DFT results

Crystal  Symmetry  Functional  Specific surface energy [J m⁻²]
(101)-oriented Ca2Pt4GaGe3 surface  P-4m2, no. 115  DFT (r2SCAN)  1.0
(20-25)-oriented Ag4SnP10 surface  R3m, no. 160  DFT (r2SCAN)  0.6